DFT results

Compound, Space group, System, Method, Remark, Result
ordered Hf0.5Zr0.5O2, "Pc, no. 7", "sulfur-on-oxygen substitution, O site, CN = 2 Hf + 1 Zr, ⟨d⟩ = 2.11 Å, M = 0 μB (q = +4) and 1 μB (q = +3), metastable geometry for q = +4", HSE06, it has rearranged away from the named sites; one charge is never the lowest (negative U); such values missed their lab check, emission width at 0 K (electron capture at charge +4) 0.56 eV
wurtzite AlN, -, "nickel-on-aluminum substitution, net charge: -1, number of unpaired electrons: 2", PBEsol, "from a small supercell, whose images affect the defect strongly", distance from Ni to N (the 2 nearest N) 1.98 Å; distance from Ni to N (the 3rd nearest N) 1.99 Å; distance from Ni to N (the 4th nearest N) 2.01 Å